First-principles data

| compound | symmetry | system | method | remark | result |
|---|---|---|---|---|---|
| beta-Ga2O3 | C2/m | oxygen divacancy | r2SCAN | - | metastable (3+/2+) charge transition level above the VBM 0.49 eV; metastable (2+/+) charge transition level above the VBM 2.48 eV; metastable (+/0) charge transition level above the VBM 1.53 eV |
| Ge3TeSe2 | P3m1 | electrons | r²SCAN+SOC | The undoped crystal's own electrons and holes change the coefficient by 10 μV/K or more up to 10¹⁸ per cm³ at 600 K and up to 10¹⁹ at 900 K, and the second set's often at heavier doping and lower temperature too. Those values hang on the gap, and on giving electrons and holes the same relaxation time. r2SCAN usually makes a gap too narrow. HSE06 gives these bands a gap of 0.55 eV | peak relaxation-time-normalized power factor at 600 K 77 ×10¹⁰ W/(m K² s); peak relaxation-time-normalized power factor at 900 K 150 ×10¹⁰ W/(m K² s) |
| SrGeO4H2 | I-42d | free holes | HSE06+SOC | The holes are so heavy that they may hop rather than move in bands, which the calculation assumes | thermopower at room temperature for a doping level of 1e+18 cm⁻³ 783 uV/K; thermopower at room temperature for a doping level of 1e+19 cm⁻³ 585 uV/K; thermopower at room temperature for a doping level of 1e+20 cm⁻³ 387 uV/K; thermopower at room temperature for a doping level of 1e+21 cm⁻³ 194 uV/K |
| ZnV0.25Al1.75O4 | I4_1/amd | random solid solution | r²SCAN+U | - | volume 10 A^3/atom |
| bixbyite Sc2O3 | - | Ru interstitial | r²SCAN with HSE06 band edges | further charges may be stable | (4+/3+) charge transition level above the VBM 0.65 eV |
| Co-Ir-Bi compound CoIrBi6 | C2/m | - | r²SCAN+rVV10 | - | modulus of the iridium nuclear quadrupole coupling e²Qq/h 48.9 MHz; highest nuclear quadrupole resonance frequency of iridium 24.8 MHz |
| Cu2ZnSiTe2Se2 | C2 | - | r2SCAN | - | Si a-axis RMS displacement at 298 K 0.091 Å; b-axis RMS displacement of Si at 298 K 0.092 Å; rms vibrational amplitude of silicon in the c direction at 298 K 0.093 Å; Te a-axis RMS displacement at 298 K 0.098 Å; b-axis RMS displacement of Te at 298 K 0.096 Å; rms vibrational amplitude of tellurium in the c direction at 298 K 0.097 Å |
| Ti-Cr-Ru compound Ti5CrRu4 | P4/mmm | - | r²SCAN+SOC | - | orbital magnetic moment of chromium with spins along c -0.010 μB; m_orb(Cr) for M ∥ a -0.008 μB |
| Zn4B6O12Te | I-43m | 600 K | r2SCAN | - | percent 4-phonon contribution to τ⁻¹ of heat-carrying phonons 14; percentage of κ_lat carried by phonon coherences 13 |
| Ni2MnTi3(PO4)6 | R3 | - | r²SCAN+U | - | one-dimensional rms displacement of Ni atoms at 0 K 0.044 Å; one-dimensional rms displacement of Mn atoms at 0 K 0.043 Å; one-dimensional rms displacement of Ti atoms at 0 K 0.038 Å; one-dimensional rms displacement of P atoms at 0 K 0.039 Å; one-dimensional rms displacement of O atoms at 0 K 0.059 Å |
| calcium palladium fluoride (CaPd2F8) | C2/m | - | r²SCAN shifted to the HSE06 gap | - | Vd 6.7 |
| Tl(NH3)2Cl | C2/c | - | r²SCAN+rVV10 | - | H a-axis RMS displacement at 298 K 0.307 Å; b-axis RMS displacement of H at 298 K 0.292 Å; rms vibrational amplitude of hydrogen in the c direction at 298 K 0.349 Å; Cl a-axis RMS displacement at 298 K 0.203 Å; b-axis RMS displacement of Cl at 298 K 0.193 Å; rms vibrational amplitude of chlorine in the c direction at 298 K 0.179 Å |
| Pb2ZrTiO6 | I4mm | - | GW (G0W0@r²SCAN) | - | calculated energy band gap 3.7 eV |
| magnesium mercury selenide (MgHgSe2) | Pna2_1 | - | r²SCAN+rVV10 | - | modulus of the mercury nuclear quadrupole coupling e²Qq/h 9.14 MHz; highest nuclear quadrupole resonance frequency of mercury 4.90 MHz |
| calcium iron rhodium carbide (CaFeRhC2) | I-4m2 | - | r2SCAN | - | bandwidth of spin-wave excitations 281 meV; highest magnon speed 99 km s⁻¹; slowest magnon speed 34 km s⁻¹ |
| CuAuSe3S | P2_1/m | recoil-free γ-ray resonance absorption by gold-197 | r2SCAN | - | Au Mössbauer ΔEQ 2.40 mm/s; main component Vzz of the EFG tensor at Au 22.6 ×10²¹ V/m²; quadrupole asymmetry parameter for gold 0.10 |